| Compound | Space group | Case | Theory | Remark | Result |
|---|---|---|---|---|---|
| hydroxylated monoclinic ZrO2(-111), with 4.5 bridging OH per nm² | - | reaction C6H11* + H2O → C6H12O + H* at a full inhibitor layer of 3-hexyne (bound by hexyne + H* → C6H11*; 3.0 per nm²), 1.33 nm² cell | HSE06-D3(BJ)//r2SCAN+rVV10 | r2SCAN+rVV10 missed its lab check on layers' densities and losses | reaction energy (from the separated reactants to the adsorbed products) -0.21 eV; reaction energy (from the separated reactants to the separated products) 0.63 eV; desorption energy of the gaseous product 0.84 eV |
| wurtzite GaN | P63mc | interstitial Mg, with the pure elements as reservoirs | r2SCAN with HSE06 band edges | a lower state may be missing; not checked against measurements | formation energy with Fermi level in mid gap 2.26 eV; most stable charge with Fermi level in mid gap 2 e |
| one Hf atom on free-standing monolayer 1H-MoSe2 with one Mo vacancy | - | - | r2SCAN+rVV10 | this method missed its lab check | binding energy (at its deepest site, against the free atom, positive if bound) 13.40 eV; energy relative to the free atom (at the transition state for passing through) -6.69 eV; energy relative to bulk Hf (at its deepest site) -6.71 eV; energy relative to bulk Hf (at the transition state for passing through) 0.00 eV; energy relative to an adatom on the pristine sheet (at its deepest site) -11.08 eV; energy relative to an adatom on the pristine sheet (at the transition state for passing through) -4.37 eV |
| gaseous CF2BrI | - | name: bromodifluoroiodomethane | ωB97X-D3(BJ) | - | F-C-I angle 110 degrees |
| Al₂O₃ in non-crystalline form | - | reaction Al-O + HCl → Al-Cl + H-O of one molecule with one Al-O bond, at one 1.83 Å bond picked as typical, with the attacked Al bonded to 5 O, and the leaving O to 3 Al at angles of 98° and 107° to the bond | rev-vdW-DF2 on r2SCAN+rVV10 geometries | the same calculation in r2SCAN+rVV10 missed its lab check on reaction energies; a learned potential made the glass; other bonds change too; the search is unsure in glasses with a metal; the molecule falls apart with no barrier; the attacked bond doesn't fully break | reaction energy (from the free gas and the empty glass, negative if favourable) 3.66 eV |
| amorphous HfO₂ film surface with an areal OH density of 6.7/nm² | - | HfI4 adsorbed on a full inhibitor layer of bis(dimethylamino)dimethylsilane (bound by SiMe2(NMe2)2 + H* → SiC4H12N* + C2H7N; 1.7 per nm²), less one molecule per cell,, 1.19 nm² cell | ωB97M-V//r2SCAN+rVV10 | not checked against measurements; one patch of a glass that a learned potential made | molecular adsorption energy (negative if bound) -1.57 eV |
| C₂H₄_ad → 2 CH₂_ad on Rh(111) | - | - | RPBE//rev-vdW-DF2 | - | activation barrier from the adsorbed reactant 1.39 eV; energy of the transition state relative to the gas-phase reactant 0.88 eV |
| H2 adsorbed on Mo(110) precovered with 3.6 Br per nm² | - | 1.12 nm² cell | rev-vdW-DF2 | this method missed its lab check on clean surfaces | adsorption energy (negative if bound) -0.37 eV |
| clean Ru(0001) | - | ordered monolayer of the phosphonic acid C11H26NO3P (R-PO(OH)2 → RPO3H* + ½ H2, R = 11-aminoundecyl), 4.54 molecules per nm², 2 per cell | r2SCAN+rVV10 on rev-vdW-DF2 geometries | not checked against measurements | reaction energy per molecule (from the uncoated surface and the gas, negative if favourable) -3.41 eV; work function of the uncoated surface 5.16 eV |
| amorphous Si₃N₄ film surface with NH₂ and NH site densities of 4.3 and 4.3 nm⁻², respectively | - | reaction [CH3O3S]* + MoO2Cl2 → Cl* + [CH3O3S]MoO2Cl at a full inhibitor layer of methanesulfonic acid (bound by MeSO3H + NH2* → CH3SO3* + NH3; 3.4 per nm²), less one molecule per cell,, 1.16 nm² cell, gas at 10 Pa | transition-state theory on ωB97M-V//r2SCAN+rVV10 | not checked against measurements; its edge-sharing tetrahedra may be unusually reactive; one patch of a glass that a learned potential made; the slab has a lower form; with estimated vibrations | log10 of the rate constant of the reaction from the adsorbed state in s⁻¹ (400 °C) -4.6 |
| vapor-phase HCl addition to WO₂Cl₂ producing WO(OH)Cl₃ | - | - | transition-state theory with Eckart tunneling on ωB97M-V//ωB97X-D3(BJ) | not checked against measurements; part of the path wasn't followed, so the barrier may be higher; may be far slower at low pressure | log10 of the reaction probability per collision (100 °C, high-pressure limit) -9.4; log10 of the reaction probability per collision (200 °C, high-pressure limit) -8.4; log10 of the reaction probability per collision (300 °C, high-pressure limit) -7.6; log10 of the reaction probability per collision (400 °C, high-pressure limit) -7.1 |
| reactant complex of the gas-phase abstraction Ir(MeCp)(chd) + H → Ir(cyclo[C(CH2)CHCHCHCH])(chd) + H2 | - | doublet; chd: 1,3-cyclohexadiene | r2SCAN-D4//ωB97X-D3(BJ) | not checked against measurements | enthalpy at 298 K relative to the separated reactants 2.3 kJ/mol |
| pair of neutral H and W atoms in vacuum | - | lowest electronic state found, spin-unrestricted | scalar-relativistic r2SCAN | - | expectation value of S² (1.3 Å apart) 8.76; expectation value of S² (1.4 Å apart) 8.76 |
| gas-phase reaction InF2Cl → InFCl + F | - | - | a collision-limit estimate on PBE0-D3(BJ) | not checked against measurements | log10 of an upper bound on the high-pressure rate constant in s⁻¹ (200 °C) -28.6; log10 of an upper bound on the high-pressure rate constant in s⁻¹ (300 °C) -20.6; log10 of an upper bound on the high-pressure rate constant in s⁻¹ (400 °C) -15.0 |
| the gas-phase dissociative ionization e⁻ + H2SO4 → HOSO3⁺ + H + 2 e⁻ | - | parent molecule: sulfuric acid | ωB97M-V//ωB97X-D3(BJ) | not checked against measurements | thermochemical threshold energy at 0 K 16.45 eV |
| low-density non-crystalline InGaZnO₄ (mass density 4.75 g/cm³) | - | In atom (neighbours O at 2.09, 2.09, 2.13 and 2.13 Å; nearest metal Zn at 3.16 Å; 1.95 Å from the defect) at an O vacancy (charge +1; the missing O was bonded to 2 In and 1 Ga; nearest metals Ga at 1.7 Å, In at 2.0 Å, In at 2.3 Å, Ga at 3.3 Å and Zn at 3.8 Å) | r2SCAN | a learned potential made the glass; this form is never the stable one in HSE06 | net s spin on the atom (in its PAW sphere) 0.038 electrons; net p spin on the atom (in its PAW sphere) 0.030 electrons; net d spin on the atom (in its PAW sphere) 0.010 electrons |